[MACE-MPA-0+D3(BJ) (machine-learned potential)] As4Se5 (P2_1/m, monoclinic), at p = 3 GPa: lowest q = 0 optical phonon frequency ν_opt (minus sign if imaginary) = 13.66 cm-1
[DFT (PBEsol)] CaF2-type nickel disilicide, -1.5% (110) biaxial strain: lowest q = 0 optical phonon frequency ν_opt (minus sign if imaginary) = 305.5 cm-1, electron-phonon coupling constant λ = 0.270, electronic mean free path at T = 300 K = 13.70 nm